ωB97M-V/SMD//B3LYP-D4 with 12 explicit outer waters gives the [Ni(C$_{3}$H$_{4}$N$_{2}$)$_{2}$(H$_{2}$O)$_{4}$]²⁺ complex in water (octahedral, triplet, ligand bound by 2 ring N, protonated at ring N ×2; ligand, in any protonation state: imidazole) a sum of IAO charges on the outer-shell water molecules of 0.51 e.
ωB97M-V/SMD//B3LYP-D4 with 12 explicit outer waters gives the [Co(C$_{2}$H$_{3}$N)(H$_{2}$O)$_{5}$]²⁺ complex in water (octahedral, quartet, ligand bound by 1 N; ligand, in any protonation state: acetonitrile) a sum of IAO charges on the outer-shell water molecules of 0.46 e.
ωB97M-V/SMD//B3LYP-D4 with 12 explicit outer waters gives aqueous [Ga(NH2OH)2(H2O)4]³⁺ (octahedral, singlet, ligand bound by 2 O on N, protonated at amine N ×2; ligand, in any protonation state: hydroxylamine) a sum of IAO charges on the outer-shell water molecules of 0.75 e.
ωB97M-V/SMD//B3LYP-D4 with 12 explicit outer waters predicts that [MoF$_{7}$]− in water (capped octahedral, singlet) has a sum of IAO charges on the outer-shell water molecules of -0.09 e.
ωB97M-V/SMD//B3LYP-D4 with 12 explicit outer waters predicts that [Ru(C$_{2}$H$_{5}$O$_{7}$P$_{2}$)(OH)(H$_{2}$O)$_{3}$]− in water (octahedral, doublet, ligand bound by 2 phosphoryl O, protonated at alcohol O and phosphoryl O; ligand, in any protonation state: 1-hydroxyethane-1,1-diphosphonate) has a sum of IAO charges on the outer-shell water molecules of -0.14 e.
ωB97M-V/SMD//B3LYP-D4 with 12 explicit outer waters gives the [Bi(HO$_{2}$)$_{2}$(H$_{2}$O$_{2}$)(OH)(H$_{2}$O)] species in an aqueous medium (square pyramidal, singlet, ligand bound by 2 O and 1 OH, protonated at O ×3 and coordinated O; ligand, in any protonation state: peroxide) a sum of IAO charges on the outer-shell water molecules of 0.01 e.
ωB97M-V/SMD//B3LYP-D4 with 12 explicit outer waters gives aqueous [SnCl4(H2O)2] (octahedral, singlet) a sum of IAO charges on the outer-shell water molecules of 0.41 e.
ωB97M-V/SMD//B3LYP-D4 with 12 explicit outer waters gives the [FeI(H$_{2}$O)$_{5}$]²⁺ complex in water (octahedral coordination, spin sextet) a sum of IAO charges on the outer-shell water molecules of 0.78 e.